First-principles data

- hexagonal Sc3PtGa5 (P-62m), (10-10)-oriented surface, 17.2 Å slab: HSEsol (remark: doubtful: it includes the strain energy of another functional's geometry) specific surface energy 1.8 J m-2
- TiMoAl2 (Imm2), (100) surface, 12.2 Å film: HSE06 (remark: doubtful: it includes the strain energy of another functional's geometry) specific surface energy 2.2 J m-2